## CoAl(110) slab with Al/Co termination and a CH3C adsorbate layer, A = 0.91 nm²
rev-vdW-DF2 results
work function (4.4 per nm²): 3.62 eV
mean Bader charge per adsorbate (4.4 per nm²): -0.73 e

## a-InGaZnO (In:Ga:Zn = 1:2:1), Ga atom (bonded to 4 O; 3.54 Å from the defect) at an O vacancy holding one H (charge +1; as H on metal; the missing O was bonded to 3 Ga; nearest metals Ga at 1.7 Å, Ga at 2.7 Å, Zn at 3.2 Å, Ga at 3.3 Å and Zn at 3.5 Å)
r²SCAN results
remark: such values missed their lab check; a learned potential made the glass
quadrupole coupling C_Q of ⁷¹Ga: -21.7 MHz
field-gradient asymmetry η: 0.24

## reduced-density amorphous InGaZnO4 (ρ = 4.75 g cm⁻³), Zn atom (bonded to 4 O at 1.97 to 2.02 Å), defect-free, melt-quenched sample 5
HSE06 on r²SCAN geometries results
remark: such values missed their lab check; a learned potential made the glass
quadrupole coupling C_Q of ⁶⁷Zn: 29.7 MHz

## non-crystalline In-Ga oxide of metal composition In:Ga = 1:2, In atom (neighbours O at 2.10, 2.12, 2.13, 2.16, 2.23 and 2.42 Å; nearest metal In at 3.08 Å; 6.12 Å from the defect) at an O vacancy (charge +1; the missing O was bonded to 1 In and 2 Ga; nearest metals Ga at 1.7 Å, In at 1.9 Å, Ga at 2.3 Å, In at 2.7 Å and Ga at 3.5 Å)
HSE06 on r²SCAN geometries results
remark: a learned potential made the glass; this form is never the stable one in HSE06
net s spin on the atom (in its PAW sphere): 0.003 electrons
net p spin on the atom (in its PAW sphere): 0.001 electrons
net d spin on the atom (in its PAW sphere): 0.000 electrons

## non-crystalline In-Zn oxide of metal composition In:Zn = 1:2, O atom (bonded to 2 In and 2 Zn; 3.21 Å from the defect) at an O vacancy (charge 0; the missing O was bonded to 4 In; nearest metals In at 1.7 Å, In at 1.8 Å, In at 2.5 Å, Zn at 2.9 Å and In at 2.9 Å)
HSE06 on r²SCAN geometries results
remark: such values missed their lab check; a learned potential made the glass; includes a lasting rearrangement of the glass
quadrupole coupling C_Q of ¹⁷O: 2.53 MHz

## non-crystalline In-Ga oxide of metal composition In:Ga = 1:1, In atom (bonded to 6 O; 2.61 Å from the defect) at interstitial H (charge +1; as a hydroxyl; nearest metals In at 2.6 Å, In at 2.7 Å, In at 2.7 Å, In at 3.0 Å and Ga at 3.0 Å)
r²SCAN results
remark: not checked against measurements; a learned potential made the glass; includes a lasting rearrangement of the glass; without the cell's charged background, about 0.2 eV higher per unit of positive charge; with the core hole its sign may differ
initial-state In 1s binding-energy shift (relative to its element's mean in the defect-free film): 0.11 eV
initial-state In 1s binding-energy shift (relative to the same atom without the defect): -0.08 eV

## Zr-doped wurtzite AlN with Zr on 6.25% of cation sites and charge-compensating vacancies on 2.08% of cation sites, (0001) layer biaxially strained by -1%, one Al44Zr3N48 quasirandom cell, no configurational averaging
LDA results
remark: the same calculation in r2SCAN+rVV10 missed its lab check
optical permittivity perpendicular to c: 4.73
optical permittivity along c: 5.00

## gas-phase reaction Hf(MeCp)2Me(OMe) + H2O → Hf(MeCp)Me(OH)(OMe) + MeCpH
transition-state theory on ωB97M(2)//PBE0-D3(BJ) results
remark: not checked against measurements; the barrier from the reactants' complex may be much higher
log10 of the rate per molecule in s⁻¹ under 100 Pa of the co-reactant (200 °C): -7.9
log10 of the rate per molecule in s⁻¹ under 100 Pa of the co-reactant (300 °C): -6.1
log10 of the rate per molecule in s⁻¹ under 100 Pa of the co-reactant (400 °C): -4.9

## the reaction MoNCl3* + H* → MoNCl2* + HCl* on Mo/N-terminated β-Mo2N(001)
harmonic transition-state theory on r²SCAN+rVV10//rev-vdW-DF2 results
remark: the same calculation in rev-vdW-DF2 missed its lab check on barriers; the program warned about an electronic state; only an estimate, as no saddle converged
log10 of the forward rate constant in s⁻¹ (200 °C, per site at unit coverages): -12.2
log10 of the forward rate constant in s⁻¹ (300 °C, per site at unit coverages): -7.7
log10 of the forward rate constant in s⁻¹ (400 °C, per site at unit coverages): -4.5
log10 of the backward rate constant in s⁻¹ (300 °C, per site at unit coverages): 11.1

## a-InGaZnO (In:Ga:Zn = 1:1:2), O atom (bonded to 1 Ga and 2 Zn at 1.85 to 1.93 Å), defect-free, melt-quenched sample 1
r²SCAN results
remark: such values missed their lab check; a learned potential made the glass
quadrupole coupling C_Q of ¹⁷O: 4.28 MHz
field-gradient asymmetry η: 0.32

## N2O-based thermal ALD of rhodium from [Rh(η⁵-C5H5)(1,5-COD)] on Rh(111), doses: 10 Pa for 2 s then 100 Pa for 10 s, with 5 s purges, cod: 1,5-cyclooctadiene
a mean-field microkinetic model on optB88-vdW//rev-vdW-DF2 (worse than guessing on published processes) results
remark: this model missed its lab check; the model has no sink for the precursor's carbon, so any that stays limits growth; no sign that the precursor is stable
highest temperature of the ALD window (scanned from 50 to 400 °C): 400 °C

## amorphous SiO2 surface with an OH density of 4.1 nm⁻², HfCl4 adsorbed on a full inhibitor layer of butyl(dimethylamino)dimethylsilane (bound by SiMe2(nBu)(NMe2) + H* → SiC6H15* + C2H7N; 2.1 per nm²), supercell area of 1.45 nm²
transition-state theory on r²SCAN+rVV10 results
remark: not checked against measurements; one patch of a glass that a learned potential made; the slab has a lower form; with estimated vibrations
Arrhenius activation energy of molecular desorption (250 °C): 0.80 eV
log10 of the prefactor of molecular desorption in s⁻¹ (250 °C): 17.3
log10 of the rate constant of molecular desorption in s⁻¹ (150 °C): 7.8
log10 of the rate constant of molecular desorption in s⁻¹ (250 °C): 9.6
log10 of the rate constant of molecular desorption in s⁻¹ (350 °C): 10.8